DFT results

Task: estimate the HSE06 result for Cu on Mg's site in MgO in Fm-3m.
Answer: zero-phonon line for hole capture in charge state -1 3.80 eV, reorganization energy for hole capture by the q = -1 defect 1.41 eV, average phonon energy for hole capture in charge state -1 70 meV, Huang–Rhys factor (lower bound) for hole capture in the -1 charge state 20.1, classical activation energy for non-radiative capture of a hole by the defect with charge -1 1.02 eV and photoluminescence peak energy for radiative recombination of a valence-band hole with the defect in charge state -1 2.39 eV

Task: estimate the DD-RSH-CAM result for the point defect Vac_S in AgBiP₂S₆ in No. 2 (2i site at (0.18, 0.82, 0.08)).
Answer: (+2/0) defect level above the top of the valence band 0.72 eV, (+2/0) defect level below the bottom of the conduction band 1.47 eV, (0/−2) defect level above the top of the valence band 1.81 eV and (0/−2) defect level below the bottom of the conduction band 0.38 eV